| Formula | Space group | System | Functional | Remark | Formation energy [eV/atom] |
|---|---|---|---|---|---|
| Ni4Y2MgGe3 | #115 | - | GGA-PBEsol | - | -0.66 |
| Ca4LiSn2 | R-3m | - | DFT-LDA | - | -0.64 |
| AgScSe2 | #19 | - | GGA-PBEsol | - | -1.08 |
| PbRhIrSc3 | #139 | I4/mmm configuration, 100% heteroatomic pairs | LAK | doubtful: it includes the strain energy of another functional's geometry | -0.83 |
| Ga3Au4Zr2 | #12 | - | HSE | - | -0.43 |
| Sc8AsP3Se4 | #166 | - | r²SCAN | - | -1.85 |
| CdCuCe | #189 | - | rMS-RPBEl | doubtful: it includes the strain energy of another functional's geometry | -0.15 |
| TaTi3Si2 | Fmm2 | - | DFT-LDA | doubtful: it includes the strain energy of another functional's geometry | -0.70 |